| Crystal | Space group | Case | Method | Remark | Result |
|---|---|---|---|---|---|
| Zr₂Pd₂InSb | I-42d | palladium-site iridium, sublattice concentration 1/8 | HSE06 | - | calculated occupied-unoccupied gap 0.000 eV |
| K₆MnTe₄ | P6₃mc | neutral tellurium-site vacancy (7-fold site), 44-site supercell | SCAN0 | - | calculated occupied-unoccupied gap 1.546 eV; net spin magnetic moment per cell 20 μ_B; largest atomic spin magnetic moment 4.662 μ_B |
| HgCrF₆ | R-3 | - | HSE06 | - | calculated occupied-unoccupied gap 2.888 eV; largest atomic spin magnetic moment 1.933 μ_B |
| TlCrF₆ | R-3 | neutral xenon interstitial, 32-site supercell | PBEsol | - | calculated occupied-unoccupied gap 0.000 eV |
| Mg₂ScVO₆ | R3 | neutral magnesium-site vacancy (site 1 of 2), 40-site supercell | HSE06 | - | calculated occupied-unoccupied gap 2.185 eV; net spin magnetic moment per cell 2 μ_B; largest atomic spin magnetic moment 0.629 μ_B |
| Pb4S2SeTe | Pmm2 | Sb substituting for Te, 1 in 4 | HSE06 | - | calculated occupied-unoccupied gap 0.000 eV |
| Mg3Nb6O11 | P-3m1 | - | WC | - | calculated occupied-unoccupied gap 0.170 eV |
| In₄Ga₃P₆As | R3m | phosphorus-site germanium (site 1 of 6), sublattice concentration 1/18 | PBEsol | doubtful: it relaxed to a cell whose proportions differ from the given one's by over 8% | calculated occupied-unoccupied gap 0.000 eV |